* Pd2Ga2O7 (P2/m): HSE06 computed least direct gap 1.88 eV
* HfGeBr4Cl2 (P1, no. 1): HSE06 computed least direct gap 4.06 eV
* Pb2Re2O9 (I-4, no. 82): HSE06 computed least direct gap 3.78 eV, computed band gap with spin-orbit coupling 3.58 eV
* LiMg2AlS4 (I-4, no. 82): r2SCAN computed least direct gap 4.16 eV
* Ga3N2O2F11 (C2/m, no. 12): HSE06 computed least direct gap 4.68 eV
* Cu2CdGeO4 (Pmn21, no. 31): HSE06 computed least direct gap 0.69 eV, density 6.04 g/cm³, energy above competing phases 122 meV/atom
* LiBiHgAl2Te3 (Pmm2, no. 25): r2SCANh computed least direct gap 0.32 eV, density 5.58 g/cm³, energy above competing phases 79 meV/atom
* AgCuVO4 (Pnma, no. 62): r2SCAN+U computed least direct gap 1.39 eV
* Co2GaRh3S8 (R-3m, no. 166): HSE06 computed least direct gap 1.62 eV
* HgCd3Te4 (P-43m, no. 215): HSE06 computed least direct gap 1.12 eV; vs experimental value: Cd0.75Hg0.25Te (alloy, F-43m): optical gap 1.03 eV (film, electrodeposited, annealed at 300 C, optical absorption)
* Li2AuPO4 (Pmn21): HSE06 computed least direct gap 4.61 eV, density 5.29 g/cm³, energy above competing phases 136 meV/atom
* V2B2N2(BF4)F3 (P-6c2, no. 188): r2SCAN+U+rVV10 computed least direct gap 2.70 eV